Calculated properties

| Compound | Symmetry | Functional | Remark | Mixing energy relative to VF₃ and ScF₃ in the Pm3̄m structure [meV atom⁻¹] |
|---|---|---|---|---|
| ScVF₆ | No. 225 | LDA+U | doubtful: it includes the strain energy of another functional's geometry | 25.86 |